With HISS, we obtain for AsCl5Fr2 (I4mm) a theoretical widest gap near the Fermi level of 4.587 eV and a theoretical gap between filled and empty levels of 4.587 eV.
Calculations on the (101) face of barium aluminum silicide BaAl2Si2 (I4/mmm) (16.0 Å thick film) with SOGGA yield a surface energy of 0.9 J/m2.
Calculations on intermetallic Fe2Pd5Pt (I4/mmm) with GGA-PBEsol yield a magnetic moment of 1.1 μB/atom.
Calculations on intermetallic Ni5PdAgBi (Amm2) with r²SCAN+rVV10 yield a magnetic moment of 0.3 μB/atom.
With r²SCAN, we obtain for CoCu2Al4 (Cm) a density of states within about 0.2 eV of the Fermi level of 0.330 states/eV per atom, a shear modulus (Hill average) of 47.28 GPa, a Young's modulus (Hill average) of 126.4 GPa, a Poisson's ratio (Hill average) of 0.337, a longitudinal speed of sound in a polycrystal of 6.025 km/s and a transverse speed of sound in a polycrystal of 2.991 km/s.
Calculations on intermetallic HfTiMoPd (110) (P4mm) (9.1 Å thick film) with BLYP yield a density of states within about 0.2 eV of the Fermi level of 1.006 states/eV per atom.
With HSE, we obtain for Cs2IrF6 (Fm-3m) a largest spin moment on one atom of 0.787 μB.
With r²SCAN, we obtain for the (110) face of zirconium titanium niobium nitride Zr2TiNbN4 (P4mm) (4.4 Å thick film) a density of states within about 0.2 eV of the Fermi level of 0.573 states/eV per atom.